According to GGA-PBEsol, RhSi (space group P213) (B20 structure, in shear on (001) along [100], other stresses relaxed) (remark: the same calculation in r2SCAN missed its lab check) has an ideal shear strength (first peak of the true stress) of 12.3 GPa.
At the LAK on r2SCAN geometries level, a Ga atom (bonded to 5 O; 3.74 Å from the defect) at an O vacancy (charge 0; the missing O was bonded to 3 In and 1 Ga; nearest metals Ga at 1.8 Å, In at 2.0 Å, In at 2.0 Å, In at 2.8 Å and In at 3.6 Å) in amorphous oxide of In and Ga in the atomic ratio 1:2 (remark: such values missed their lab check; a learned potential made the glass) shows a quadrupole coupling C_Q of ⁷¹Ga of 19.1 MHz.
According to r²SCAN, an O atom (neighbours Ga at 1.85 Å (which has 4 O), In at 2.03 Å (4 O), In at 2.18 Å (5 O); 2.21 Å from the defect) at an O vacancy (charge +2; the missing O was bonded to 3 In and 1 Ga; nearest metals In at 2.2 Å, In at 2.3 Å, In at 2.5 Å, Ga at 2.6 Å and Ga at 3.1 Å) in amorphous In-Ga-Zn-O (In:Ga:Zn = 2:1:3) (remark: not checked against measurements; a learned potential made the glass; without the cell's charged background, about 0.2 eV higher per unit of positive charge; with the core hole its sign may differ) has an initial-state O 1s binding-energy shift (relative to its element's mean in the defect-free film) of 0.40 eV and an initial-state O 1s binding-energy shift (relative to the same atom without the defect) of 0.33 eV.
At the optB88-vdW//rev-vdW-DF2 level, the reaction SiH₂I₂* → SiHI₂* + H* on Si-terminated NbSi₂(10-12) precovered with 3.9 N(CH₃)₂ per nm² (1.53 nm² cell) (remark: the same calculation in rev-vdW-DF2 missed its lab check on clean surfaces' barriers; the surface itself rearranges; the layer rearranges into a higher form than its reference, and a lower one may exist; any barrier to entering the layer is left out; only an estimate, as no saddle converged) shows an energy of the transition state relative to the gas-phase reactant of 0.19 eV.
According to r²SCAN, InGaZnO₄ (R3m) containing 1.4×10²¹ cm⁻³ of Ta_Ga defects (11.1% of Ga sites) (crystal with Ga and Zn in separate layers, periodic array of neutral dopants, at the undoped r2SCAN lattice, site symmetry m, no spin-orbit coupling) (remark: not checked against measurements; another form is close in energy, and other methods may prefer it) has a band velocity relative to the undoped band's (corrected for the array's band folding, at the Fermi surface) of 0.98, a spectral weight kept by the unfolded band (at the Fermi surface) of 94 %, a share of the band on Ta (at the Fermi surface) of 2.3 % and a share of the band on the replaced atom before doping (at the Fermi surface) of 2.0 %.
According to DD-PBE0 on HSE06 geometries, C on B's site next to O on N's site in BN (space group F-43m) (charge -1, spin 1/2, about Cs symmetry, nucleus: O with 3 B at 1.46 to 1.52 Å, part of the defect, 2.1 Å from the atom with the most spin) has an isotropic ¹⁷O hyperfine coupling a of -46.9 MHz, an axial ¹⁷O hyperfine coupling b (A∥ = a + 2b) of -10.7 MHz, a quadrupole coupling eQVzz/h of ¹⁷O of 10.1 MHz and a net spin on the atom (in its Voronoi cell) of 0.056 electrons.
According to HSE06 (partly with r2SCAN force constants) + T-matrix and Boltzmann transport, Si on O's site in β-Ga2O3 (space group C2/m) (threefold (two tetrahedral Ga neighbors) O site, neutral, Si relaxed off the site, 1e20 defects/cm³) (remark: the same calculation in r2SCAN missed its lab check; the longest shear waves are probably too slow) has a mean phonon-defect scattering rate from the force-constant change alone (1 THz) of 0.50 ns⁻¹.
At the rev-vdW-DF2 level, an ordered monolayer of the carboxylic acid C19H38O2 (R-COOH → RCOO* + H*, R = octadecyl, H* on a surface anion) on clean rutile GeO₂(110) (2.8 molecules per nm², 1 per cell) (remark: this kind of calculation missed its lab check; sensitive to the slab's thickness; such tilts were far too large) shows a tilt of the tails from the surface normal of 62 degrees.